Formula, Case, Functional, Remark, ²⁹Si A-tensor principal component of least magnitude [MHz], Middle principal silicon-29 HFC value by magnitude [MHz], ²⁹Si principal hyperfine coupling constant of largest magnitude [MHz]
4H-SiC, "substitutional Ca impurity at the Si site (Ca_Si), 4H polytype, charge 0, spin 1, on the quasi-cubic site of Si, about Cs symmetry, nucleus: Si with 4 C at 1.86 to 1.91 Å, 1.86 Å from the atom with the most spin, mean of 4 alike", DFT-HSE06, the isotropic part lacks core polarization, 13.9, 14.0, 14.7